Calculated properties

Calculations on an O atom (in C4H10AlO4; bonded to 2 O) of the adsorbed product of the step O-AlMe(OiPr)* + O3 → O-AlMe(OCMe2-OOOH)* (earlier: AlMe2(OiPr) monomer binds at O-H and loses Me as CH4) on hydroxylated α-Al2O3(0001), with 15.3 bridging OH per nm² (coverage 0.73 per nm²) with PBEsol ΔSCF on r2SCAN+rVV10 geometries (remark: its lab check passed, but had no case like this; the product may have lower forms; less sure, as electrons probably drifted into a level that the hole pulls down) yield a core-level O 1s binding energy (from the vacuum level of the adsorbate-free surface, calibrated to one measured line) of 538.92 eV and a core-level O 1s binding-energy shift (relative to the substrate's own line) of 4.58 eV.
With ωB97X-D3(BJ), we obtain for the gas-phase reaction Hf(MeCp)2(CH3)2 + Si(NH2)4 → Hf(MeCp)(CH3)2(NH2) + Si(NH2)3(cyclo[C(CH3)CHCHCHCH]) (second reactant: a molecular model of an amino group; surface modeled: silicon nitride) a Hf-N distance (new bond in the first product) of 2.04 Å, a Hf-N Mayer bond order (new bond in the first product) of 1.13, a Hirshfeld charge on the Hf in the first product of 0.64 e, a Si-C distance (new bond in the second product) of 1.92 Å, a Si-C Mayer bond order (new bond in the second product) of 0.86 and a Hirshfeld charge on the Si in the second product of 0.45 e.
Calculations on a (10$\bar{1}$0) slab in vacuum with 6 cation layers cleaved from bulk wurtzite GaN (space group P6_3mc) (unpassivated slab, 2×1 in-plane supercell, 1 Sc in place of Ga per 33 Å², dopants mid-slab) with r2SCAN on r2SCAN+rVV10 geometries (remark: not checked against measurements) yield a solution energy (taking up rock-salt ScN and giving off wurtzite GaN) of 1.017 eV per Sc and a magnitude of the change on doping in the vacuum-level step of 0.08 eV.
Calculations on an N atom (bonded to 2 C and Hf, and to Ti of the surface; one of 3 alike) of intact adsorbed Hf(NEtMe)4 on bare TiN (100) substrate (adsorbate coverage of 0.56 per nm²) with r2SCAN on r2SCAN+rVV10 geometries yield a Bader charge of N (ground state) of -1.28 e and a range of the initial-state N 1s shifts over the like atoms (highest less lowest) of 0.25 eV.
With PBEsol on r2SCAN geometries, we obtain for rhodium diffusing by the vacancy mechanism in Hf (P6$_{3}$/mmc) (replacing hafnium, with a hafnium-site vacancy as its partner) (remark: not checked against measurements) a migration barrier (within the (001) plane) of 0.78 eV, a upper bound on the migration barrier (in all three dimensions) of 0.78 eV, a top of the highest hop in which the guest moves (above the lowest guest-vacancy pair) of 0.78 eV and a solute-vacancy binding energy (positive if they attract) of 0.11 eV.
With PBEsol, we obtain for the band of the scissor of CH2 bonded to two C (one mode per cell) at the reacting site after the step O-H* + Ru(EtCp)(dmpd) → O-Ru(EtCp)* + Hdmpd (dmpd = 2,4-dimethylpentadienyl) on ($\bar{1}$11) facet of monoclinic HfO$_{2}$ hydroxylated to 2.3 terminal and 2.3 bridging OH sites per nm² (in-plane cell area of 1.3 nm²) (remark: such values missed their lab check in r2SCAN+rVV10; the product may have lower forms) a harmonic wavenumber of 1392 cm-1.
Calculations on the aqueous oxidation of the Ge-H bond of GeH2(SiH3)-H (a cluster model of SiGe) by H2O2 with NH3 (3 further explicit waters, etchant at 1 mol/L, its parts already together, one-step oxidation) with ωB97M-V/C-PCM//B3LYP-D4 (remark: this method missed its lab check; B3LYP-D4 and ωB97M-V disagree, so the saddle may be misplaced; probably too high, as this functional overestimates saddles with a long O-O bond; ωB97M-V's barriers for Ge and SiGe are far above those from measured etch rates) yield a Gibbs energy barrier at 25 °C (largest rise from the reactants or any minimum reached first) of 170.5 kJ/mol and a log10 of the Eyring rate per bond in s⁻¹ (25 °C, 1 mol/L of preassociated etchant) of -17.1.
With r2SCAN+rVV10//rev-vdW-DF2, we obtain for the reaction Co(Me-amd)2* → Co(CH3NC(CH2)NCH3)(Me-amd)* + H* on Si-terminated CoSi2(111) precovered with 6.1 I per nm² (1.49 nm² cell, Me-amd: N,N'-dimethylacetamidinate) (remark: the same calculation in rev-vdW-DF2 missed its lab check on clean surfaces' barriers; an adsorbed state may be short-lived; the surface itself rearranges; the search may have missed a lower arrangement of the layer; may be bound too weakly, as this method favours another spin) an activation barrier from the adsorbed reactant of 2.14 eV.
Calculations on the ($\mathrm{H_{i}}$ + $\mathrm{Li_{Ga}}$) complex in monoclinic Ga$_{2}$O$_{3}$ (charge +1, spin 1, on the Ga site with 4 O at a mean 1.84 Å, about Cs symmetry, nucleus: Ga with 4 O at 1.83 to 1.86 Å, 3.26 Å from the atom with the most spin, mean of 2 alike) with HSE06 yield a quadrupole coupling eQVzz/h of ⁶⁹Ga of 17.7 MHz, a field-gradient asymmetry η of 0.82, a net spin on the atom (in its Voronoi cell) of -0.002 electrons, a net s spin on the atom (in its PAW sphere) of -0.001 electrons, a net p spin on the atom (in its PAW sphere) of -0.002 electrons and a net d spin on the atom (in its PAW sphere) of 0.001 electrons.
Calculations on hydrolysis of the Si–O bond in SiF$_{3}$-OTi(OH)$_{3}$ (titanium silicate cluster model) by water in aqueous solution (+3 explicit H2O, pure H2O, associative) with r2SCAN-D4/SMD//B3LYP-D4 (remark: this method missed its lab check; includes the metal's uptake of water; the metal may hold too few waters; forms with a further bridge, which can be much lower, were left out) yield a Gibbs energy of the reactant complex relative to the separated reactants (25 °C) of -8.8 kJ/mol, a Gibbs energy of the first transition state relative to the separated reactants (Si-O forms and H transfer, 25 °C) of 25.6 kJ/mol, a Gibbs energy of the first intermediate relative to the separated reactants (adduct, 25 °C) of -15.2 kJ/mol, a Gibbs energy of the second transition state relative to the separated reactants (H transfer, 25 °C) of 17.9 kJ/mol, a Gibbs energy of the second intermediate relative to the separated reactants (adduct, 25 °C) of 16.3 kJ/mol and a Gibbs energy of the product complex relative to the separated reactants (25 °C) of -7.7 kJ/mol.
With harmonic transition-state theory on optB88-vdW//rev-vdW-DF2, we obtain for the reaction C2H2* → 2 CH* on Si-terminated ZrSi2(021) (axes c < a < b) (remark: the same calculation in rev-vdW-DF2 missed its lab check on barriers) a log10 of the forward rate constant in s⁻¹ (200 °C) of 1.6, a log10 of the forward rate constant in s⁻¹ (300 °C) of 3.7, a log10 of the forward rate constant in s⁻¹ (400 °C) of 5.1, a log10 of the backward rate constant in s⁻¹ (300 °C, per site at unit coverages) of -2.3 and a log10 of the reaction probability per collision from the gas (300 °C) of 0.0.
With ωB97M-V/SMD//B3LYP-D4 with 12 explicit outer waters plus a DLPNO-CCSD(T) correction found without them, we obtain for the aqueous-phase reaction [Zr(OH)$_{2}$(H$_{2}$O)$_{6}$]²⁺ + C$_{2}$H$_{4}$O$_{3}$ → [Zr(C$_{2}$H$_{3}$O$_{3}$)(OH)(H$_{2}$O)$_{5}$]²⁺ + 2 H$_{2}$O (ligand, in any protonation state: glycolate) (remark: not checked against measurements, and ωB97M-V/SMD's mean absolute error on binding constants is 2.5 log units) a log10 of the equilibrium constant at 25 °C of 8.0.
With BEEF-vdW on rev-vdW-DF2 geometries, we obtain for an ordered monolayer of the carboxylic acid C7H6O2 (R-COOH → RCOO* + H*, R = phenyl, H* on a surface anion) on uncoated wurtzite-phase ZnO (10$\bar{1}$0) (2.98 molecules/nm², 1 per cell) (remark: this kind of calculation missed its lab check; such changes were mostly too negative) a change in work function on coating (the step in the vacuum level, with no band bending) of -0.82 eV.
Calculations on a Ga atom (with a share of the trapped electrons; neighbours O at 1.88, 1.90 and 1.94 Å; H at 1.96 Å; nearest metal In at 2.74 Å; 1.61 Å from the defect) at an O vacancy holding one H (charge -1; as H on metal; the missing O was bonded to 2 In and 2 Ga; nearest metals Ga at 1.6 Å, In at 2.1 Å, Ga at 2.2 Å, In at 2.8 Å and Zn at 3.4 Å) in amorphous In-Ga-Zn oxide (In:Ga:Zn = 3:2:1) with r2SCAN (remark: such values missed their lab check; a learned potential made the glass; it may ionize in a larger cell; metals trap two of the electrons, and in HSE06 such forms are almost never as stable as charge +1; the sign means little, as η is near 1) yield a quadrupole coupling C_Q of ⁷¹Ga of -20.8 MHz and a field-gradient asymmetry η of 0.90.
Calculations on an O atom (bonded to 2 In and 1 Ga; 3.29 Å from the defect) at an O vacancy with one H 2.1 Å away (charge -1; as H on metal; the missing O was bonded to 2 In and 1 Ga; the metals nearest to the vacant site are Ga at 1.6 Å, In at 2.0 Å, In at 2.2 Å, In at 3.7 Å and Ga at 3.7 Å) in amorphous InGaO_x (In/Ga = 1/1) with HSE06 on r2SCAN geometries (remark: such values missed their lab check; a learned potential made the glass; it may ionize in a larger cell; metals trap two of the electrons, and in HSE06 such forms are almost never as stable as charge +1) yield a quadrupole coupling C_Q of ¹⁷O of 3.89 MHz.
With HSE06, we obtain for a substitutional H on an O site in amorphous indium magnesium oxide (In/Mg = 5/1) (mean over sites, E$_{F}$ = E$_{CBM}$, vs. ½O$_{2}$ and ½H$_{2}$) (remark: a learned potential made the glass; not checked against measurements) a formation energy (charge +1) of 2.69 eV.
Calculations on the aqueous cleavage of the Si-O bond of Si(OH)3-OAs(OH)2 (a cluster model of arsenic-doped oxide) by H2PO4⁻ (3 further explicit waters, etchant at 1 mol/L, associative path) with LC-ωPBE-D3(BJ)/SMD//B3LYP-D4 (remark: this method missed its lab check) yield a Gibbs energy barrier at 25 °C (largest rise from the reactants or any minimum reached first) of 51.9 kJ/mol and a log10 of the Eyring rate per bond in s⁻¹ (25 °C, 1 mol/L of etchant) of 3.7.
Calculations on a $\mathrm{K_{Sn}}$ center in O$_{4}$SnZn$_{2}$ (P4$_{1}$22) with r2SCAN (remark: this charge state isn't settled) yield a distance from the K atom to its nearest neighbour, O (charge +2) of 2.49 Å, a displacement of the K atom from the lattice site (charge +2) of 1.79 Å, a distance from the K atom to its nearest neighbour, O (charge +1) of 2.46 Å, a displacement of the K atom from the lattice site (charge +1) of 1.73 Å, a distance from the K atom to its nearest neighbour, O (charge 0) of 2.47 Å and a displacement of the K atom from the lattice site (charge 0) of 1.66 Å.
With DD-PBE0 on HSE06 geometries, we obtain for the ($\mathrm{Va_{Mg}}$ + $\mathrm{N_{O}}$) complex in MgO (charge 0, spin 1/2, about Cs symmetry, nucleus: Mg with 5 O at 2.03 to 2.16 Å and 1 N at 2.21 Å, 2.21 Å from the atom with the most spin, mean of 2 alike) (remark: this charge is never the stable one; the isotropic part lacks core polarization) an isotropic ²⁵Mg hyperfine coupling a of 2.87 MHz and an axial ²⁵Mg hyperfine coupling b (A∥ = a + 2b) of -0.14 MHz.
With HSE06 on r2SCAN geometries, we obtain for an O atom (bonded to 3 In and 1 Zn at 1.95 to 2.19 Å) in amorphous InZnO_x (In/Zn = 5/1) (melt-quench model no. 5, without defects) (remark: such values missed their lab check; a learned potential made the glass) a quadrupole coupling C_Q of ¹⁷O of -0.93 MHz.
Calculations on the reaction W-O + H2S → W-SH + H-O of one molecule with one W-O bond in WO$_{3}$ glass (at one 1.7 Å bond picked for a low product, with the attacked W bonded to 4 O, and the leaving O to 1 W) with r2SCAN+rVV10 (remark: barely checked against measurements; a learned potential made the glass; other bonds change too; its cells are open ones, with large voids; probably about 0.2 eV too low, to judge by coupled cluster on molecules; the search is unsure in glasses with a metal; the attacked bond doesn't fully break) yield an activation barrier (from the molecule's lowest state beside the bond) of 0.73 eV.
With RPBE//rev-vdW-DF2, we obtain for the reaction Ti(CH3)Cl3* → TiCl3* + CH3* on Al-terminated γ-TiAl(110) precovered with 6.6 C2H5 per nm² (in-plane cell area 1.37 nm²) (remark: the barrier may be far too high, as the path may not begin at the reactant's lowest pose; the surface itself rearranges; the layer rearranges into a higher form than its reference, and a lower one may exist; may include a further rebuilding of the surface; it binds differently on the clean surface) an energy of the transition state less that on the clean surface, both relative to the gas of 5.73 eV.
Calculations on magnesium at the coincidence interface joining Rh(111) to bcc Ta(110) (areal solute density 1/0.75 nm⁻², commensurate 6:5 surface cells, θ = 19.5°, ε(Ta) = -0.4%, -2.4%) with r2SCAN (remark: this method missed its lab check; an idealized interface, with no sites tried inside the Ta; the host has moments that may be an artifact; the conductor would break within itself first) yield a Rice-Wang change in the work of separation per solute atom (negative if embrittling) (solute on the Rh fracture surface) of -0.52 eV and a change in the work of separation per area (solute on the Rh fracture surface) of -0.11 J/m².
With r2SCAN+rVV10 + harmonic transition-state theory on rescaled rev-vdW-DF2 geometries and vibrations, we obtain for outward diffusive transport of O at the mixed Ni–Si termination of NiSi(010) (cell convention b < a < c, the least tightly bound atom in a 10.4 O/nm² overlayer (6 per cell), the others kept adsorbed, most stable site with 2.15 Å ≤ d ≤ 4.3 Å → most stable site with d ≤ 2.15 Å, d the depth) (remark: not checked against measurements) a log10 of the rate constant in s⁻¹ (200 °C) of 9.2, a log10 of the rate constant in s⁻¹ (300 °C) of 9.8 and a log10 of the rate constant in s⁻¹ (400 °C) of 10.3.